Computed values

Formula & Space group & Case & Method & Shortest bond length of Na at the dislocation core in the 0 charge state [Å] & Löwdin Q(Na), core site, charge state 0 [e] & Separation between the most favourable binding site and the centre of the dislocation core in charge state 0 [Å] & Voronoi excess volume, before segregation, of its most favourable core site at charge 0 [%] \\
\hline
hexagonal carborundum (SiC) & P6$_{3}$mc & Na interstitial at the C core of the vacancy-type Frank partial, 4H polytype, b = 1/4[0001], ξ along ⟨11-20⟩, faulted (0001) plane, lowest-energy core among those searched, 12.3 Å line length per defect & r2SCAN meta-GGA & 2.29 & 0.80 & 2.8 & 7.0 \\